Calculated properties

When Pt3RhAl4 [Im-3m, cubic] is calculated with HSE06 (remark: doubtful: it includes the strain energy of another functional's geometry), the energy of mixing from RhAl and PtAl in the Pm-3m structure is 25.99 meV/atom.